{"formula": "Ta6Nb3Zn", "sg": "P21/m", "xc": "DFT-r2SCAN", "d_NN(Ta–Zn) [Å]": 2.76, "d_NN(Ta–Nb) [Å]": 2.77, "smallest tantalum–tantalum separation d_min [Å]": 2.78}
{"formula": "Y₅CaN₆", "sg": "No. 12", "xc": "DFT-r2SCAN", "R at λ = 450 nm [%]": 21, "R at λ = 550 nm [%]": 22, "R at λ = 633 nm [%]": 22, "R at λ = 650 nm [%]": 21}
{"formula": "Mg4AuBi", "sg": "Pmc21", "xc": "DFT-r2SCAN", "average Bader volume per Mg atom [Å^3]": 7.9, "average Bader volume per Au atom [Å^3]": 50.5, "average Bader volume per Bi atom [Å^3]": 52.9}
{"formula": "Y₃As₂Te", "sg": "No. 164", "xc": "r2SCAN+rVV10", "unscreened intraband plasma energy [eV]": 3.46, "unscreened plasma energy (minimum over polarisation directions) [eV]": 2.15, "ħω of the lowest plasmon [eV]": 1.32, "interband threshold energy E_ib [eV]": 0.52, "energy width of the transparent range above the plasmon [eV]": 0.00, "percentage of solar radiation absorbed by an opaque slab [%]": 63}
{"formula": "VYCsCl₆", "sg": "No. 149", "xc": "DFT-HSE06", "highest V on-site moment magnitude within atom-centered spheres [μB]": 2.51}
{"formula": "Zn₈Pt", "sg": "No. 139", "xc": "DFT-r2SCAN", "theoretical electronic band gap [eV]": 0.0}
{"formula": "YNiIn5", "sg": "P4/mmm", "xc": "DFT-r2SCAN", "Y-4d N(E_F) per eV per Y atom": 0.54, "Ni-3d N(E_F) per eV per Ni atom": 0.54, "In-5s N(E_F) per eV per In atom": 0.096, "In-5p N(E_F) per eV per In atom": 0.27}
{"formula": "Pd8Ge", "sg": "I4/mmm", "xc": "DFT-r2SCAN", "plasma frequency [eV]": 4.99, "rms band velocity at the Fermi level [×10⁵ m/s]": 3.35, "resistivity–mean free path product (ρλ) [×10⁻¹⁶ Ω m²]": 8.04, "plasma frequency along the direction where it is lowest [eV]": 4.77, "plasma frequency along the direction where it is highest [eV]": 5.39, "ρ × λ (best axis) [×10⁻¹⁶ Ω m²]": 7.03}
{"formula": "AgNaBrCl", "sg": "No. 187", "xc": "r2SCAN + SOC", "r2SCAN band gap with spin-orbit coupling [eV]": 2.13}
{"formula": "Al₂Ga₆Zn", "sg": "No. 187", "xc": "DFT-r2SCAN", "average partial charge on zinc by Bader partitioning [e]": 0.04, "average partial charge on gallium by Bader partitioning [e]": -0.13, "average partial charge on aluminum by Bader partitioning [e]": 0.36}
{"formula": "Ir₂Y₃Si₂", "sg": "No. 63", "xc": "DFT-r2SCAN", "average Bader volume per Y atom [Å^3]": 15.6, "average Bader volume per Ir atom [Å^3]": 29.1, "average Bader volume per Si atom [Å^3]": 17.3}
{"formula": "Pd₇P₃", "sg": "No. 148", "experiment": "Pd7P3 (rhombohedral, R3): density 9.53 g/cm³ (X-ray density, X-ray diffraction)", "xc": "DFT-r2SCAN", "shear modulus [GPa]": 29.0, "Young's modulus E [GPa]": 82.0, "Poisson's coefficient ν": 0.42, "mass density [g/cm³]": 9.42, "incompressibility K [GPa]": 162, "A^U": 0.96}
{"formula": "BiCa₂SrN", "sg": "No. 123", "xc": "r2SCAN+rVV10", "hole eff. mass (ab plane) [m₀]": 0.47, "hole eff. mass (c direction) [m₀]": 0.13}
{"formula": "NbTaCoO₆", "sg": "No. 102", "xc": "r2SCAN+U", "theoretical electronic band gap [eV]": 2.7}
{"formula": "Li2YNpF8", "sg": "I-4", "xc": "r2SCAN+U", "yttrium 4d occupation number per atom": 0.9, "DOS-weighted average of E − E_VBM over occupied Y 4d states [eV]": -6.68, "neptunium 6d occupation number per atom": 0.9, "DOS-weighted average of E − E_VBM over occupied Np 6d states [eV]": -6.65, "neptunium 5f occupation number per atom": 4.2, "DOS-weighted average of E − E_VBM over occupied Np 5f states [eV]": -0.12}
{"formula": "Au₂RuY₃", "sg": "No. 123", "xc": "DFT-r2SCAN", "remark": "metallic, and in good metals electrons carry most of the heat", "κ_e (Wiedemann–Franz, 300 K) [W m⁻¹ K⁻¹]": 41, "B/G": 2.63, "longitudinal elastic wave velocity (v_l) [km s⁻¹]": 3.98, "transverse sound velocity [km s⁻¹]": 2.00, "Debye-averaged speed of sound [km s⁻¹]": 2.25, "Debye temperature T_D [K]": 239, "κ_L,min [W m⁻¹ K⁻¹]": 0.57}
{"formula": "MnNi₂Se₄", "sg": "No. 12", "xc": "DFT-r2SCAN", "d_NN(Ni–Se) [Å]": 2.40, "d_NN(Mn–Se) [Å]": 2.56}
{"formula": "Al₁₀Pd₂Ca", "sg": "No. 63", "xc": "DFT-r2SCAN", "Ca-3d N(E_F) per eV per Ca atom": 0.29, "Pd-4d N(E_F) per eV per Pd atom": 0.18, "Al-3p N(E_F) per eV per Al atom": 0.22}
{"formula": "NiIr3Sb8", "sg": "P2/m", "xc": "DFT-r2SCAN", "average interband contribution to Im(ε) in the 800–2500 nm range": 17}
{"formula": "CuRhZr", "sg": "No. 63", "xc": "DFT-r2SCAN", "44 component of the elastic stiffness tensor in Voigt notation [GPa]": 41.9, "55 component of the elastic stiffness tensor in Voigt notation [GPa]": 85.9, "66 component of the elastic stiffness tensor in Voigt notation [GPa]": 49.9}
{"formula": "TiRhSr₂O₆", "sg": "No. 225", "xc": "DFT-r2SCAN", "plasma frequency [eV]": 2.24, "rms band velocity at the Fermi level [×10⁵ m/s]": 2.93, "resistivity–mean free path product (ρλ) [×10⁻¹⁶ Ω m²]": 29.2, "charge-current spin polarization P_j [%]": -100}
{"formula": "PtRu₂Ni", "sg": "No. 51", "xc": "DFT-r2SCAN", "Ni-site V_zz [×10²¹ V/m²]": -0.62, "EFG asymmetry parameter η at the Ni site": 0.57, "absolute value of the nuclear quadrupole coupling constant of nickel [MHz]": 2.43, "highest ν_NQR(Ni) [MHz]": 1.28}
{"formula": "GaSm₂SbO₇", "sg": "No. 74", "xc": "r2SCAN shifted to the HSE06 gap", "long-wavelength refractive index": 1.98, "high-frequency dielectric constant": 3.90, "RI at 589 nm": 2.01, "double refraction at long wavelengths": 0.027, "Δn(589 nm)": 0.029, "Abbe value": 40}
{"formula": "PtRu₅Y₆", "sg": "No. 71", "xc": "DFT-r2SCAN", "11 component of the elastic stiffness tensor in Voigt notation [GPa]": 185, "12 component of the elastic stiffness tensor in Voigt notation [GPa]": 77.0, "13 component of the elastic stiffness tensor in Voigt notation [GPa]": 98.7, "22 component of the elastic stiffness tensor in Voigt notation [GPa]": 207, "23 component of the elastic stiffness tensor in Voigt notation [GPa]": 76.8, "33 component of the elastic stiffness tensor in Voigt notation [GPa]": 186}
{"formula": "La₆C₂NCl₃", "sg": "No. 12", "xc": "DFT-r2SCAN", "maximum ρλ over the transport axes [×10⁻¹⁶ Ω m²]": 130}
{"formula": "wurtzite MgS", "sg": "P63mc", "xc": "DFT-r2SCAN", "11 component of the elastic stiffness tensor in Voigt notation [GPa]": 90.6, "12 component of the elastic stiffness tensor in Voigt notation [GPa]": 49.6, "13 component of the elastic stiffness tensor in Voigt notation [GPa]": 42.6, "33 component of the elastic stiffness tensor in Voigt notation [GPa]": 87.4, "44 component of the elastic stiffness tensor in Voigt notation [GPa]": 20.0}
{"formula": "calcium tellurate (CaTeO₄)", "sg": "No. 88", "xc": "DFT-r2SCAN", "pressure coefficient of the band gap dE_g/dP [meV/GPa]": 17.9, "theoretical band gap volume deformation potential [eV]": -1.53, "theoretical a_V (lowest direct gap) [eV]": -1.53, "incompressibility K [GPa]": 85.3}
{"formula": "Al₂CaBa₂Sb₄", "sg": "No. 12", "xc": "r2SCAN+rVV10", "mean atomic volume [Å³ per atom]": 32}
{"formula": "CdLaTlSe₃", "sg": "No. 63", "xc": "r2SCAN+rVV10", "ΔE_hull [meV/atom]": 43, "crystal binding energy relative to isolated atoms [eV per atom]": 3.97, "mass density [g/cm³]": 6.45, "energy of formation including the spin-orbit interaction [eV per atom]": -1.269}
{"formula": "PdZnTl₂F₆", "sg": "No. 123", "xc": "DFT-r2SCAN", "E_f [eV per atom]": -2.0}
{"formula": "In₅Hf₂Mg", "sg": "No. 55", "xc": "DFT-r2SCAN", "average Bader volume per Mg atom [Å^3]": 6.5, "average Bader volume per Hf atom [Å^3]": 19.1, "average Bader volume per In atom [Å^3]": 25.6}
{"formula": "Mn₂CuCsCl₈", "sg": "No. 147", "xc": "r2SCAN+U+rVV10", "J_s [T]": 0.31}